| Compound | System | Theory | Remark | net Ru loading per cycle at T = 200 °C [atoms/nm²] | net Ru loading per cycle at T = 300 °C [atoms/nm²] | net Ru loading per cycle at T = 400 °C [atoms/nm²] |
|---|---|---|---|---|---|---|
| Ru deposition on an Ru(0001) substrate by thermal ALD with sequential exposures to RuF5 and then Si2H6 | doses: 10 Pa for 2 s then 100 Pa for 10 s, with 5 s purges | a mean-field microkinetic model on rev-vdW-DF2 (worse than guessing on published processes) | this model missed its lab check; some by-products' volatility is assumed; by-products leave only because the model's crowding weakens their binding; self-limited growth | 3.1 | 4.5 | 10 |